PET-MAD-S 1.6 (machine-learned potential) predicts that Sn₃GeTe₄ (R3m, no. 160) has an atomic volume of 32.1 Å³ per atom. PET-OMAD-S (machine-learned potential) predicts that GeSi₂ (I4̄m2, no. 119) (-1.2% [001] uniaxial strain) has an elastic strain energy of 0.830 meV per atom and a uniaxial stress σ (positive in tension) of -1.053 GPa. DFT-r2SCAN gives the Ba-Mg-Pd-Zn compound BaMgPd₂Zn (I4̄m2, no. 119) a ΔEf of -0.55 eV atom⁻¹. PBEsol+D3(BJ) gives Mg5SeS2Te2 (Imm2) an atomic volume of 26.9 Å³ per atom.